DFT results

Calculations on a Si dangling bond (backed by three Si, a centre of the Pb family) with P in place of the Si (charge 0; 0.8 Å into the Si from the interface; nearest its centre are P at 0.0 Å, Si at 2.2 Å and Si at 2.3 Å) in a stack of SiO<sub>2</sub>-covered Si(001) (model #3) with PBEsol on HSE06 geometries (remark: atoms' shifts narrowly missed their lab check; one small model of the interface) yield a change in initial-state Si 2p binding energy caused by the defect at one atom 3.7 Å from its centre of 0.01 eV, a change in initial-state Si 2p binding energy caused by the defect at one atom 3.8 Å from its centre of 0.05 eV, a defect-induced initial-state Si 2p binding-energy shift for one atom 3.9 Å from the defect center (lower-valued of 2 site types at that distance) of -0.05 eV, a defect-induced Si 2p BE shift without final-state effects (one atom 3.9 Å from the defect center, higher signed value of the 2 site types there) of 0.05 eV, a defect-induced initial-state Si 2p binding-energy shift for one atom 4.0 Å from the defect center (lower-valued of 2 site types at that distance) of -0.03 eV and a defect-induced Si 2p BE shift without final-state effects (one atom 4.0 Å from the defect center, higher signed value of the 2 site types there) of 0.07 eV.